First-principles data

* YRh$_2$B$_2$C [I4/mmm], r2SCAN structure: HSE06 + Boltzmann transport with a constant mean free path (remark: the same calculation in r2SCAN missed its lab check) apparent carrier density from the size of the mean Hall coefficient at 295 K 2.77 ×10²² cm⁻³, Hall mobility at 295 K per nm of mean free path 1.51 cm²/(V s)
* SrSnP [P4/nmm], r2SCAN structure: PBEsol + Boltzmann transport with a constant mean free path (remark: the same calculation in r2SCAN missed its lab check; without dispersion, so weakly bound layers or chains may lie too far apart; so anisotropic that a polycrystal's value can lie far from the mean) apparent carrier density from the size of the mean Hall coefficient at 295 K 2.33 ×10²² cm⁻³, Hall mobility at 295 K per nm of mean free path 1.01 cm²/(V s)